First-principles data

Compound; Space group; System; Theory; Remark; Resonance frequency for phonon scattering [THz]
3C-SiC; F-43m; Mo on Si's site, neutral, 2 unpaired electrons; r2SCAN + T-matrix; "not checked against measurements; leaves out scattering by the defect's spin or reorientation"; 4.4
C; #227; Mn_i defect, net charge +1 e; r2SCAN + T-matrix; "not checked against measurements; rough, as a distortion around the defect is nearly unstable"; 5.9